* amorphous InGaZnO<sub>4</sub> generated with a cooling rate of 3 K/ps, Zn atom (with a share of the trapped electrons; neighbours O at 1.95, 1.97 and 2.02 Å; nearest metal Ga at 2.54 Å; 1.49 Å from the defect) at an O vacancy (charge 0; the missing O was bonded to 1 In, 1 Ga and 2 Zn; nearest metals Ga at 1.5 Å, Zn at 1.5 Å, In at 2.2 Å, Zn at 2.5 Å and Zn at 3.6 Å): LAK ΔSCF on r²SCAN geometries (remark: not checked against measurements; a learned potential made the glass) zinc 2p core-level binding energy minus its mean value in the film without defects -0.06 eV